Calculations on Ta-substituted HfO2 in the antipolar orthorhombic Pbca structure with 12.5% dopant and 3.12% compensating vacancies, both on the cation sublattice (stress-free, one quasi-random Hf27Ta4O64 cell) with r2SCAN+rVV10 yield a Q_Bader(Ta), mean of 3.02 e, a Q_Bader(Hf), mean of 2.73 e and a Q_Bader(O), mean of -1.34 e.